{"compound": "monoclinic ZrO2", "system": "Pd(Zr) center, charge state 0", "method": "DFT (r2SCAN)", "QTAIM charge of a single Zr atom 3.8 Å away from the defect centre [e]": 2.66}